HSE gives an O vacancy near the Al₂O₃/In-terminated InP(001) interface (3.5 Å into the amorphous Al2O3 from interface 1, the upper cation-terminated (001) face of InP against Al2O3, at a site bonded to 3 Al) (remark: one site in one model; a metastable level; this method missed its lab check) a Franck–Condon (vertical) charge transition level, +1 → 0, above the InP valence band edge of 1.93 eV, an E_rel (q: +1 → 0, after the vertical transition) of 1.14 eV and a total mass-weighted displacement, +1/0 of 3.8 amu^½ Å.